DFT results

Ca$_2$CuPd [P2$_1$/m, No. 11] was studied in r²SCAN, where its mean Bader atomic volume of calcium equals 15.5 Å3, its mean Bader atomic volume of palladium equals 34.7 Å3 and its mean Bader atomic volume of copper equals 28.4 Å3.

AuCa$_2$Ge$_4$Zn$_3$ [P$\bar{4}$m2, No. 115] was studied in r²SCAN, where its mean Bader atomic volume of calcium equals 14.5 Å3, its mean Bader atomic volume of gold equals 24.4 Å3, its mean Bader atomic volume of zinc equals 16.4 Å3 and its mean Bader atomic volume of germanium equals 22.8 Å3.